Calculated properties

At the PET-OMat-S (machine-learned potential) level, a PuSbTe(100) slab in P4/nmm, no. 129 (t_film = 4.3 Å) shows an E_surf of 0.5 J/m^2.
At the HSE level, a neutral Mo vacancy in NbMo2Pt in P42/mmc (32-atom cell, from the pure elements) (remark: doubtful: it includes the strain energy of another functional's geometry) shows a ΔE_f of 2.5 eV.